Calculated properties

compound, symmetry, system, theory, remark, result
aqueous [RuO2F(OH)2]⁻, -, "trigonal bipyramidal, singlet", B3LYP-D4/C-PCM with no outer waters, "a closed shell was kept, though an open one is lower", d(Ru–F) 2.043 angstrom; Ru–O_oxo distance 1.689 angstrom; shortest Ru–OH bond length 1.889 angstrom; max. ruthenium–hydroxide bond length r(Ru–OH) 1.943 angstrom
CuHf2Ge4, "Cmcm, No. 63", "r2SCAN-relaxed structure, c < a < b", r²SCAN + spin-orbit coupling, -, areal ballistic conductance for transport normal to the (001) plane 0.354 ×10¹⁵ S/m²; areal ballistic conductance for transport normal to the (100) plane 0.389 ×10¹⁵ S/m²; areal ballistic conductance for transport normal to the (010) plane 0.177 ×10¹⁵ S/m²; areal ballistic conductance for transport normal to the (110) plane 0.387 ×10¹⁵ S/m²; areal ballistic conductance for transport normal to the (101) plane 0.342 ×10¹⁵ S/m²; areal ballistic conductance for transport normal to the (011) plane 0.354 ×10¹⁵ S/m²
"surface-bound cyclohexa-1,3-diene on the (110) facet of W", -, "chd: 1,3-cyclohexadiene", rev-vdW-DF2, this method missed its lab check, ΔE_ads (negative for stable adsorption) -2.73 eV; formation energy referenced to gas-phase CH4 and H2 3.82 eV
gas-phase dissociative ionization e⁻ + MoCpH(CO)2 → MoH(CO)2 + Cp⁺ + 2 e⁻, -, -, B2GP-PLYP-D3(BJ)//ωB97X-D3(BJ), not checked against measurements; a ground state's spin is unsure, 0 K thermochemical threshold energy 12.74 eV